DFT results

α-ThSi2-type lanthanum disilicide was studied in r²SCAN, where its density equals 4.94 g/cm³, its energy above competing phases equals -13 meV/atom, its cohesive energy equals 5.13 eV/atom and its states at Fermi level equals 0.44 per eV per atom. Experiment gives it a density of 5.14 g/cm³ (X-ray). Within r2SCAN+rVV10, thionyl fluoride (Pmn2<sub>1</sub>) is found to have a density of 2.33 g/cm³, an energy above competing phases of 9 meV/atom and a cohesive energy of 3.54 eV/atom.